Simulation summary

## SiO2(101) (α-cristobalite, 4.9 single silanols/nm²), band of the bend of OH bonded to Hf and Si (one mode per cell) at the reacting site after the step Hf-O-H* + SiCl4 → Hf-O-SiCl3* + HCl (earlier: HfCl4 binds at O-H and loses Cl as HCl, then H2O replaces the grafted group's Cl with OH, releasing HCl (three times)), in-plane cell area of 1.6 nm²
rev-vdW-DF2 results
remark: such values missed their lab check in r2SCAN+rVV10; the product may have lower forms
harmonic frequency: 989 cm⁻¹

## clean (2 × 1) Si(001) surface, band of the scissor of GeH2 bonded to Ge and Si (mixed with the scissor of GeH2 bonded to Ge; one mode per cell) at the reacting site after the step Ge2H6(g) → Ge2H5* + H* (at neighbouring atoms of two dimers in one row (bare Si and bare Si)), in-plane cell area of 2.4 nm²
rev-vdW-DF2 results
remark: the product may have lower forms
harmonic frequency: 812 cm⁻¹